{"formula": "Rh4Ni5", "case": "(100) film, about 8 Å thick ({110} on the underlying cubic axes), with Pt for the outermost Ni", "xc": "HSE", "remark": "doubtful", "workfunction [eV]": 4.42}
{"formula": "Nb5Pt4Cu", "sg": "P4/mmm, #123", "case": "neutral Pt(Cu) defect, 40-atom host supercell, chemical potentials taken from the elemental phases", "xc": "MS-B86bl", "remark": "doubtful: it includes the strain energy of another functional's geometry", "formation energy E_f [eV]": -1.75}